First-principles data

At the hybrid DFT (HSE06) level, V_Ge near the GeO2/Ge(001) interface (0.9 Å into the Ge from interface 1, at a site bonded to 2 Ge + 2 O) (remark: one site in one model; one charge is only metastable; the defect moves or rebonds away from this site; includes a wider rearrangement of the stack; the carrier is trapped on other atoms nearby; not converged with the cell's size; this method missed its lab check) shows an E_t − E_v (0/-1), Ge of 1.05 eV, a depth of the (0/-1) transition level below the Ge conduction band edge of -0.39 eV, an ε(0/-1) − E_VBM, a-GeO2 of 4.60 eV and an E_c − E(0/-1), amorphous GeO2 of 0.58 eV.